Calculated properties

When H at an interstitial site paired with a Ge substitutional on Si in β-N4Si3 (q = -1) is calculated with r2SCAN (remark: such values missed their lab check), the initial-state N 1s core-level binding-energy shift relative to the perfect crystal, averaged over 2 atoms 3.3 Å from the defect center is -0.43 eV and the Si 2p binding energy shift relative to defect-free bulk in the initial-state approximation (single atom 3.3 Å from the defect centre) is -0.67 eV.
When adsorbed MoO2Cl2 on an unsupported WS2 monolayer (0.72 intact molecules per nm²) is calculated with ωB97M-V//r2SCAN+rVV10 (remark: not checked against measurements), the adsorption energy, negative when adsorption is favourable is -0.49 eV.
When a surface Ru atom (bonded to 10 Ru; 0.7 Å below the surface's top heavy atom; one of 8 alike) of adsorbate-free Ru(10-10) is calculated with r2SCAN+rVV10, the minimum Ru–Ru bond length is 2.60 Å and the largest bond length d(Ru–Ru) is 2.70 Å.
When the tetragonal polymorph of ZrO2 (P42/nmc) with 6.25% of its cation sites taken by La and 6.25% by V (cell and ions relaxed to zero stress, single Zr28La2V2O64 SQS cell) is calculated with LDA (remark: not checked against measurements), the average high-frequency dielectric constant ε_∞ is 5.66.
When wurtzite GaN containing 4.17 at.% boron relative to total cations (film orientation (0001), biaxial strain 0%, one Ga46B2N48 SQS, switching path: uniform, via layered hexagonal) is calculated with r2SCAN+rVV10 (remark: not checked against measurements), the activation barrier for ferroelectric switching is 538.9 meV per formula unit and the energy of the switched state relative to the initial state, with the dopant sites unchanged is 0.0 meV per formula unit.
We ran r2SCAN with semicore states on a Zn atom (bonded to 3 O at 1.86 to 1.92 Å) in amorphous 2:1:1 indium-gallium-zinc oxide (pristine structure from quench run 7) (remark: such values missed their lab check; a learned potential made the glass) and found that its ⁶⁷Zn C_Q is 53.7 MHz.
When an isolated system of one neutral zirconium atom and one neutral mercury atom (lowest electronic state obtained, classical binary collision, repulsive part of the potential only, energy in the centre-of-mass frame) is calculated with scalar-relativistic PBE0 (remark: not checked against measurements), the cross section for momentum transfer at an energy of 100 eV is 5.42 Å², the cross section for momentum transfer at an energy of 300 eV is 3.48 Å², the cross section for momentum transfer at an energy of 1000 eV is 2.02 Å² and the cross section for momentum transfer at an energy of 3000 eV is 1.12 Å².
When the reaction MoCl5 → MoCl4(CH3)* + Cl* (in which the surface's Si-C bond parts, with what it took from the surface in brackets) on amorphous SiO2 with 4.1 Si-CH3 per nm² (1.45 nm² cell, gas at 10 Pa) is calculated with transition-state theory on HSE06-D3(BJ)//r2SCAN+rVV10 (remark: r2SCAN+rVV10 missed its lab check on sticking probabilities; may include the release of crowding strain; one patch of a glass that a learned potential made; the slab may have a lower form), the log10 of the net rate per site in s⁻¹ at 150 °C, for this reaction in the absence of competing ones is -19.1, the log10 of the net rate per site in s⁻¹ at 250 °C, for this reaction in the absence of competing ones is -15.7, the log10 of the net rate per site in s⁻¹ at 350 °C, for this reaction in the absence of competing ones is -13.4 and the log10 of the net rate per site in s⁻¹ at 450 °C, for this reaction in the absence of competing ones is -11.7.
We ran B3LYP-D4/C-PCM with no outer waters on the aqueous [MoOF3(H2O)2] complex (distorted octahedral, S = 1/2) and found that its distance from the most positive H to its bonded O atom is 0.974 Å, its vibrational ZPE is 152.6 kJ mol⁻¹ and its coordination number of Mo is 6.
We ran TASK on interstitial H near a-SiO2 on a-InGaZnO4, model 2 (within amorphous InGaZnO4, 3.1 Å off interface 1, attached to 1 O in charge state q = +1, to 1 Zn in charge state q = -1) (remark: one site in one model; one charge is only metastable; the glass itself may hold the carrier; its depth differs with its charge; the same calculation in HSE06 missed its lab check) and found that its ε(+1/-1) − E_VBM, a-InGaZnO4 is 2.65 eV.
We ran optB88-vdW//r2SCAN+rVV10 on the reaction [C4H9O3P]H* + Ru(EtCp)2 → [C4H9O3P]Ru(EtCp)* + EtCpH (Ru(EtCp)2 = bis(ethylcyclopentadienyl)ruthenium) at a full inhibitor layer of butylphosphonic acid (bound by BuPO3H2 + OH* → PC4H10O3* + H2O; 5.4 per nm²) on a-Al2O3 slab with 7.2 surface OH per nm² (surface cell area 1.11 nm²) (remark: not checked against measurements; one patch of a glass that a learned potential made; the reference layer relaxed to a lower form; the separated products may be too high; the slab has a lower form) and found that its reaction energy between isolated reactants and isolated products is 2.23 eV.
When the gas-phase dissociative electron attachment e⁻ + C4F10 → CF3CFCF2CF3 + F⁻ (parent molecule: decafluorobutane) is calculated with ωB97M-V//ωB97X-D3(BJ) (remark: not checked against measurements), the thermodynamic energy threshold E_thr at 0 K is 1.58 eV.